We ran HSE06 on a neutral Rh vacancy in Hf3ZrRh2 (P4/mmm) (24-atom cell) and found that its density of states within about 0.4 eV of the Fermi level is 0.655 states/eV per atom.
When Ge7Si3C6 (Cm) is calculated with LDA, the density of states within about 0.4 eV of the Fermi level is 0.083 states/eV per atom.